## α-quartz SiO2(0001) with 9.7 geminal silanols per nm², etch step (*O)2SiF2 + HF(g) + H2O(g) → (*O)SiF3 + *OH + H2O(g) (HF breaking the Si-O back bond, with H2O as the proton's relay), 1.44 nm² cell
r2SCAN+rVV10 results
length of the new Si-F bond in the product: 1.58 Å
length of the new O-H bond in the product: 0.97 Å